DFT results

crystal; system; method; remark; result
Na_W in a-Ru46W28N26; mean over sites; PBEsol on r2SCAN geometries; "not checked against measurements; a learned potential made the glass; only 1 site gave a value; sites were chosen for an easy hop of the host's atom"; "E_bind to an adjacent W vacancy (> 0 for attraction) -0.82 eV; E_m into a neighbouring V_W 0.14 eV; E_a(vacancy hop) − E_a(W self-hop), from barrier difference minus vacancy binding -0.60 eV"
Be_W in a-W39Si23N38; mean over sites; RPBE on r2SCAN geometries; "not checked against measurements; a learned potential made the glass; some hops differ from the host atom's; only 2 sites gave a value; sites were chosen for an easy hop of the host's atom"; "E_bind to an adjacent W vacancy (> 0 for attraction) 0.00 eV; E_a(vacancy hop) − E_a(W self-hop), from barrier difference minus vacancy binding -1.16 eV"